Calculated properties

| formula | case | functional | remark | mean bond length of OH bound to 2 cations (at the surface) [Å] | mean Bader charge of OH bound to 2 cations (at the surface) [e] | mean Bader charge of H2O bound to no cations (at the surface) [e] | mean bond length of H2O bound to 1 cation (at the surface) [Å] | mean Bader charge of H2O bound to 1 cation (at the surface) [e] |
|---|---|---|---|---|---|---|---|---|
| (001)-cut slab of alpha-PbO2-type TiO2 (Pbcn) with 6 cationic layers and vacuum on both sides | indexed on a 4.5 × 5.5 × 4.9 Å cell, 2×1 cell, with 5 H2O taken up on each face per 50 Å² cell | r2SCAN+rVV10 | not checked against measurements | 2.03 | -0.63 | 0.01 | 2.11 | 0.02 |